Computed values

SevenNet-0+D3(BJ) (machine-learned potential) predicts that monoclinic Se1 Te5 Zn6 (space group C2) has a lowest Γ-point phonon frequency excluding acoustic modes (imaginary reported as negative) of 45.37 cm⁻¹.

PBEsol+D3(BJ) predicts that orthorhombic Br1 In2 P1 (space group Pmn2₁) has a lowest Γ-point phonon frequency excluding acoustic modes (imaginary reported as negative) of 33.75 cm⁻¹.